DFT results

Within r2SCAN+rVV10, the band of the O-H stretch of OH bonded to Hf (the 3rd highest in wavenumber of 3 such; one mode per cell) at the reacting site before the step Hf-O-H* + AlMe3 → Hf-O-AlMe2* + CH4 (earlier: HfCl4 binds at O-H and loses Cl as HCl, then H2O replaces the grafted group's Cl with OH, releasing HCl (three times)) on SiO$_{2}$(101) (α-cristobalite, 4.9 single silanols/nm²) (1.6 nm² surface cell) (remark: such values missed their lab check in r2SCAN+rVV10) is found to have a band position (harmonic approximation) of 3807 cm-1, a ν$_{anh}$ (Morse estimate) of 3623 cm-1 and a harmonic frequency with H replaced by D of 2771 cm-1.